A surface Hf atom (bonded to 5 O and N, and to Cl of the adsorbate; 1.2 Å below the adsorbate-free surface's top heavy atom) beside reacted Cl2 (split into Cl (on Hf) and Cl (on N)) on aminated m-HfO₂(001) surface with bridging NH₂ and bridging OH coverages of 3.8 and 3.8 nm⁻², respectively (at a coverage of 0.95/nm²) was studied in HSE06 ΔSCF on r2SCAN+rVV10 geometries (remark: its lab check passed, but had no case like this; the surface is metastable, as it has a lower form; its calibration, in a metal, may not carry over; other products may be lower; less sure for a transition metal in a compound), where its Hf 4f7/2 core ionization energy (relative to the vacuum level of the surface with no adsorbate, calibrated using one experimental peak) equals 20.95 eV.